Calculated properties

## substitutional N at the O site in amorphous InGaZnO4 quenched at 270 K/ps, in place of O that was bonded to Zn at 2.00 and 2.00 Å, In at 2.09 Å and Ga at 2.26 Å, Fermi energy at the conduction band edge, with respect to ½N2 and ½O2
HSE06 (relaxed in HSE06) results
remark: a learned potential made the glass; not checked against measurements, and a related check on crystals missed; one site in one model; includes a lasting rearrangement of the glass
E^f (q = +1): 4.75 eV